| Formula | Case | Method | Remark | ⁷¹Ga quadrupole coupling C_Q (eQV_zz/h) [MHz] |
|---|---|---|---|---|
| amorphous form of InGaZnO4 | Ga atom (bonded to 4 O; 3.72 Å from the defect) at an O vacancy (charge 0; the missing O was bonded to 2 In and 1 Ga; nearest metals In at 1.4 Å, Ga at 1.7 Å, In at 2.2 Å, Ga at 3.7 Å and Ga at 3.7 Å) | HSE06 on r2SCAN geometries | such values missed their lab check; a learned potential made the glass | 9.9 |